Simulation summary

[DFT (PBEsol)] SnO2 (P42/mnm), on the lattice of TiO2 (remark: without LO-TO splitting): highest phonon wavenumber at q = 0 (without LO–TO splitting) = 946 cm⁻¹ [observed: unstrained SnO2 (rutile, P42/mnm): highest zone-centre phonon 777 cm⁻¹ (single crystal, B2g mode)]
[r2SCAN meta-GGA] Zr3Pd (Pm-3n): ΔHf = -0.3 eV per atom
[r2SCAN+rVV10] C14 TiCr2, at 3 GPa: N(E) within ~0.4 eV of EF = 0.654 states/eV per atom
[PET-MAD-S 1.6 (machine-learned potential)] HfSnO4 (P-4m2), at 3 GPa: atomic volume = 11 Å³ per atom
[rMS-RPBEl] Sc2Ni6B (Fm-3m), +2.4% uniaxial strain along [110], other dimensions held: theoretical VBM–CBM gap = 0.0 eV
[DFT-LDA] Y3Co7Pt2 (R-3m) (remark: doubtful: it includes the strain energy of another functional's geometry): ΔHf = -0.3 eV per atom
[r2SCAN meta-GGA] TlVF6 (R-3), on the lattice of TlCrF6 (remark: doubtful): compression modulus = 54 GPa
[HSE06 hybrid DFT] K3SeO4F (P-43m): theoretical VBM–CBM gap = 6.2 eV
[optB86b-vdW] HfZr3Sb2As2 (P3m1): ΔHf = -1.0 eV per atom
[optPBE-vdW] InScSe2 (P4/mmm): ΔHf = -1.0 eV per atom
[HSE06 hybrid DFT] ZnGaSnSb3 (Imm2) (remark: doubtful): theoretical VBM–CBM gap = 0.2 eV
[r2SCAN meta-GGA] Sc4PtNi2Al (R-3m), -0.5% biaxial strain in the (0001) plane: a-axis lattice constant = 4.549 angstrom, unit cell dimension c = 22.92 angstrom, theoretical density = 6.297 g/cm^3, mean distance to the closest neighbouring atom = 2.739 angstrom, d_min(Sc–first shell) = 2.687 angstrom, largest Sc–ligand distance in the first coordination shell = 3.212 angstrom